DFT results

| compound | symmetry | system | method | remark | result | experiment |
|---|---|---|---|---|---|---|
| barium zirconium sulfide (Ba₂ZrS₄) | I4/mmm | - | HSE06 with spin-orbit coupling where it matters, averaged at 300 K, over all directions | - | direction-averaged hole mass from HSE06 0.97 m_0 | - |
| Y3Au4Ga7 | C2/m | - | r²SCAN | - | enthalpy of formation -0.68 eV per atom | - |
| Gd₂AsO₅ | P1̄ | (100) surface plane | r²SCAN | - | ionization energy 6.22 eV | - |
| Na2CuAs | Cmcm | - | r²SCAN | - | magnetic moment per atom 0.00 Bohr magnetons per atom | - |
| nickel gallium arsenide (Ni₆GaAs) | Fm3̄m | - | r²SCAN | the magnetic order is undecided | maximum local moment m_max 0.13 μ_B; saturation magnetization 0.09 T; absolute spin polarisation at the Fermi level 49 %; magnetic energy difference ΔE = E_other − EFM (lowest-energy other order) 0.0 meV per magnetic atom | - |
| α-Dy | - | - | r2SCAN, with independent particles | - | extinction coefficient κ of the film at a wavelength of 365 nm 2.88; refractive index n of the film at 365 nm 1.57 | - |
| rubidium potassium oxide (Rb₆KO) | C2/c | - | r²SCAN | - | electrical resistivity of a square nanowire 8 nm wide at 300 K (r2SCAN) 52.0 μΩ-cm | - |
| cadmium beryllium telluride (Cd₃BeTe₄) | I4̄2m | temperature: 300, bands: hse06, carriers: electrons, doping: 19 | AMSET (r2SCAN's bands fitted to HSE06's, with spin-orbit coupling) | - | n-type Seebeck coefficient S (10¹⁹ cm⁻³, 300 K, AMSET) -95 μV/K; maximum n-type power factor at 300 K (AMSET) 6.8 μW/(cm K²); maximum n-type power factor along the best axis at 300 K (AMSET) 7.0 μW/(cm K²); AMSET peak σS² along the most favourable axis divided by σS² along the least favourable axis at equal n-type doping and 300 K 1.1; ZT at optimal n-type doping (T = 300 K, assumed κL) 0.17 | - |
| Y3Cu2 | P4/mbm | - | r2SCAN+rVV10 | - | volumetric mass density 5.62 g/cm^3; energy above the convex hull of competing phases 43 meV/atom; E_coh 4.40 eV per atom; DOS at the Fermi level 0.94 per eV per atom | - |
| AlGeSe₃ | P3̄1m | - | optB86b-vdW | - | mean atomic volume 23.6 Å³ per atom | - |
| calcium protactinium fluoride (CaPaF₆) | Fm3̄m | - | r²SCAN | the magnetic order is undecided | magnetic moment per atom 0.12 Bohr magnetons per atom | - |
| lithium zinc tin selenide (Li₂ZnSnSe₄) | I4̄ | - | HSE | - | calculated Eg (direct) 2.56 eV | Li2ZnSnSe4 (monoclinic, Pc): band gap 2.0 eV |
| FeCo3 | Fm-3m | (111) surface | r²SCAN | - | specific surface energy 2.63 J m-2 | - |
| Sc-Ir-Al compound ScIrAl | Pnma | without spin polarization | r²SCAN | - | bulk modulus 146 GPa | - |
| lead telluride (Pb₂Te₃) | C2/c | (111̄) surface plane | r2SCAN+rVV10 | - | specific surface energy 0.31 J m-2 | - |
| Ta4SnC2 | Cmcm | element: Ta | r2SCAN, harmonic | - | r2SCAN rms vibrational amplitude of Ta per Cartesian direction at 298 K 0.064 Å | - |
| potassium scandium selenide (KScSe₂) | R3̄m | - | r²SCAN | - | mean atomic volume 26.1 Å³ per atom | - |
| strontium gallium nitride (Sr₃GaN₃) | P6₃/m | - | Boltzmann equation in the hybrid HSE06 | - | off-diagonal fraction κOD/κL at 300 K from phonon Boltzmann transport at the HSE06 level 4.65 %; HSE06 anisotropy ratio (max/min) of the lattice thermal conductivity at 300 K 1.54; phonon thermal conductivity κph at 300 K in the direction of poorest heat conduction, calculated with HSE06 4.10 W m⁻¹ K⁻¹; mean relative phonon linewidth at 300 K (HSE06) 2.4 %; orientationally averaged κph at T = 300 K from the BTE with HSE06 force constants 4.84 W m⁻¹ K⁻¹ | - |
| calcium magnesium oxide (CaMg₃O₄) | Imm2 | - | r²SCAN | - | bulk modulus 120 GPa | - |
| Li-In compound Li₈In₃ | R3̄m | - | r2SCAN+rVV10 | - | smallest principal plasma frequency ħω_p 5.90 eV; Ep,mid/Ep,max of the three principal plasma energies 0.99; solar absorption efficiency of a flat surface 25 %; visible light transmission (VLT) at 10 nm film thickness 72 %; plasmonic quality factor −ε1/ε2 at 633 nm 3.33; R(633 nm) 84 % | - |
| ordered Mg₀.₂Hg₀.₈Te | I4̄m2 | - | r2SCAN+rVV10 | - | bulk modulus 42 GPa | - |
| strontium gold germanide (Sr₂Au₆Ge₃) | R3̄c | - | r²SCAN | - | lowest principal value of ρe-ph at 300 K from the r2SCAN functional 80.25 μΩ-cm; resistivity ratio of the least conductive to the most conductive direction at the r2SCAN level 1.41; electrical resistivity due to phonon scattering at 77 K, calculated with Ziman's formula and the r2SCAN functional 23.02 μΩ-cm; temperature coefficient of the phonon-limited resistivity at 300 K in r2SCAN 0.339 % per K; τ_Drude (300 K, r2SCAN) 4.2 fs; r2SCAN plasma frequency 3.42 eV | - |
| yttrium iron silicide (Y₂FeSi₂) | C2/m | - | r²SCAN | - | maximum local moment m_max 2.40 μ_B; saturation magnetization 0.00 T; absolute spin polarisation at the Fermi level 0.00 %; magnetic energy difference ΔE = E_other − EFM (lowest-energy other order) -72 meV per magnetic atom | - |
| Rb-Au-Sn compound RbAu₃Sn₄ | P4/mmm | (112) surface plane | r²SCAN | - | work function 3.47 eV | - |
| Al₅C₃N | P6₃/mmc | - | a model fitted to full electron-phonon transport (PBEsol, on bands fitted to HSE06's) | - | maximum n-type power factor (direction-averaged, from a model fitted to full matrix elements) 19 μW/(cm K²) | - |
| hafnium palladium silicide (Hf₃Pd₄Si₄) | Immm | - | r²SCAN | - | mean atomic volume 15.9 Å³ per atom | - |
| Al₂GeS | I4̄2d | - | ensemble Monte Carlo (on r2SCAN's valleys corrected by HSE06) | - | electron velocity roll-off from the peak field Ep to 2E_p 15 %; peak drift velocity vp of electrons 1.26 10⁷ cm/s; applied field needed to bring electrons to 90% of their highest drift velocity 55 kV/cm; electron drift mobility in the field direction from Monte Carlo simulation 480 cm² V⁻¹ s⁻¹; average energy per electron in an electric field of 100 kV/cm 0.200 eV; transient electron drift velocity averaged over the initial 50 nm at 100 kV/cm 1.38 10⁷ cm/s | - |
| Mg5ZnO6 | C2/m | - | AMSET without the carriers' screening of phonons (r2SCAN's bands fitted to HSE06's, with spin-orbit coupling) | - | μe (AMSET, 900 K) 11 cm² V⁻¹ s⁻¹; maximum n-type power factor at 900 K (AMSET) 2.0 μW/(cm K²); n-type Seebeck coefficient S (10¹⁹ cm⁻³, 900 K, AMSET) -276 μV/K; ZT at optimal n-type doping (T = 900 K, assumed κL) 0.15; second-best-axis μn at 900 K computed with AMSET 11 cm² V⁻¹ s⁻¹; Fröhlich scattering rate for electrons in the pristine material at 900 K 409.5 per ps | - |
| Sc4AsS3 | Cmmm | spin-orbit: if heavy | phonons alone in r2SCAN, at 300 K | - | ρph(300 K) 27.12 μΩ-cm; r2SCAN electron mean free path at 300 K, including any spin-orbit correction 4.5 nm | - |
| sodium barium niobium oxide (NaBaNb₂O₆) | P4/mmm | - | r²SCAN | - | enthalpy of formation -2.93 eV per atom | - |
| rhombohedral LaAlO₃ | R3̄c | - | HSE | - | κL along the highest-κL direction (BTE, HSE06, 300 K) 10.72 W m⁻¹ K⁻¹ | - |
| calcium indium oxide (Ca₃In₄O₉) | Cmm2 | - | r²SCAN | - | calculated energy gap 1.99 eV | - |